First-principles data

As measured, Bi2O3 (phase not stated) has a band gap of 2.8 eV (300 K, direct). With HSE06+D3, we obtain for bismuth trioxide in P4/nmm a computed band gap of 1.03 eV.
Calculations on Co1 Cu1 O6 Sc2 in R3 with r2SCAN+rVV10 yield a formation energy of -2.40 eV/atom.
Calculations on Li2 O7 Sn3 in C2/m (gap: HSE06, wavelength: 589, thickness: 500) with r2SCAN+rVV10 yield a computed Kane energy of the transition across the least direct gap of 0.61 eV.
With rev-vdW-DF2, we obtain for beta-lead monoxide in Pbcm a barrier to sliding of 3.06 meV/Å² and a barrier to sliding, at the harder gap if there are two of 3.06 meV/Å².